1. o-ZrO2 (Pca2₁, polar), (011) film, -2% biaxial strain, homogeneous switching with exchange of the polar and spacer layers: HSE06 on r²SCAN+rVV10 geometries (remark: not checked against measurements) barrier height for polarization switching 32.8 meV per formula unit
2. Si dangling bond back-bonded to three N atoms near the Si3N4/GaN(1-100) interface, 5.0 Å into the amorphous Si3N4 from interface 2, total charge 0, reaction: Si• + H2 → Si-H + H: LC-ωPBE (remark: one path at one site in one model; the bonds that change differ from those named; an end point may not be fully relaxed; not checked against measurements) reaction energy ΔE_r with non-interacting reactants and non-interacting products 0.65 eV
3. monoclinic hafnia, Zr-Cu pair (Zr_Hf–Cu_i), charge 0, spin 1/2, about C1 symmetry, nucleus: Hf with 7 O at 2.04 to 2.25 Å, 3.41 Å from the atom with the most spin: HSE (remark: hardly checked against measurements for such a metal; this charge is never the stable one; the isotropic part lacks core polarization) ¹⁷⁷Hf HFC principal value A_ii (lowest in magnitude) 19.9 MHz, principal component of A(¹⁷⁷Hf) with the second-largest magnitude 21.5 MHz, principal component of A(¹⁷⁷Hf) with the largest absolute value 22.0 MHz
4. α-cristobalite SiO2(101) surface with 4.9 single silanol groups per nm², band of the O-H stretch of hydrogen-bonded OH bonded to Hf and Si (mixed with the O-H stretch of hydrogen-bonded OH bonded to Si; one mode per cell) at the reacting site after the step O-HfI3* + H2O → O-HfI2(OH)* + HI (earlier: HfI4 binds at O-H and loses I as HI), cell area 1.6 nm²: r²SCAN+rVV10 (remark: such values missed their lab check in r2SCAN+rVV10; the product may have lower forms; rough for a hydrogen-bonded group) anharmonic frequency (Morse estimate) 3300 1/cm
5. (0001) surface of InN, hydrogen-terminated away from the reaction site, reaction CH3* + H* → CH2* + H2(g) (elimination from an adsorbed fragment; the group's H leaves with the other site's H) at two neighbouring top atoms (In-CH3 and In-H), three-quarters of the surface atoms H-terminated, A = 1.30 nm² per cell: HSE06-D3(BJ)//r²SCAN+rVV10 (remark: not checked against measurements) ΔE to the non-interacting products (reaction energy) 1.73 eV, reaction energy to separated products at the most favorable site found 1.66 eV, surface reaction energy excluding product desorption 1.57 eV, E_des (product) 0.16 eV
6. reaction Ni(dmap)2* → Ni(dmap)* + dmap* on Ni/Si-terminated NiSi(111) precovered with 3.9 I per nm², 1.54 nm² cell, dmap: 1-dimethylamino-2-propoxide: RPBE//rev-vdW-DF2 activation energy (E_a) relative to the adsorbed reactant state 0.28 eV
7. amorphous mixed oxide of indium, gallium and zinc in the atomic proportions 1:1:2, O atom (bonded to 1 In, 1 Ga and 2 Zn at 1.82 to 2.26 Å), defect-free, melt-quenched sample 8: HSE06 on r²SCAN geometries (remark: such values missed their lab check; a learned potential made the glass) C_Q(¹⁷O) 4.77 MHz
8. single adsorbed tantalum atom on (110)-oriented molybdenum strained 1.5% in biaxial tension: GGA-PBEsol (remark: not checked against measurements) minimum activation energy for surface diffusion by hopping 0.558 eV
9. Ga_As near the Al2O3/In0.5Ga0.5As(001) heterointerface on the cation-terminated face, 0.7 Å deep in In0.5Ga0.5As from its bottom cation-terminated (001) interface with Al2O3 (interface 2), site with 2 Ga and 2 In nearest neighbors: HSE (remark: one site in one model) net spin moment, q = 0 0.00 μB, shortest bond length of the Ga atom, to O, charge state 0 1.865 angstrom, intrinsic atomic orbital (IAO) partial charge of Ga in charge state 0 0.63 e
10. rock-salt magnesium oxide, Li-vacancy pair (LiMg–VO), charge -1, atom: Mg with 5 O at 2.11 to 2.12 Å, 2.1 Å from the defect: r²SCAN ΔSCF (remark: such values missed their lab check, which had only other elements; the frozen core may make Mg's shifts 10 to 20% too large) Mg 2p core-level shift (CLS) referenced to the ideal bulk crystal -0.85 eV, initial-state component of the magnesium 2p XPS chemical shift, referenced to the defect-free host -0.42 eV, final-state term of the Mg 2p CLS (referenced to the defect-free bulk) -0.43 eV
11. Mg at the (11-22)[1-100] symmetric tilt grain boundary in hcp Ru, substituting for Ru, 4.23 solute atoms per nm²: LAK + Landauer transport (remark: the same calculation in r2SCAN missed its lab check on pure metals' clean boundaries; may not be converged) segregation-induced change in GB specific resistance 0.253 fΩ m², RA product 0.647 fΩ m², R̄ 52.2 %, Landauer–Büttiker conductance per unit area 0.8064 ×10¹⁵ S/m²
12. rutile titanium dioxide, Pt on the Ti site (PtTi), overall spin moment 2 μB when the defect charge is +2, 1 μB when it is +1: DD-r²SCAN (remark: the spin is unsure; depends on the cell's size; such values missed their lab check) vertical luminescence energy for conduction-band electron capture, initial defect charge +2 1.97 eV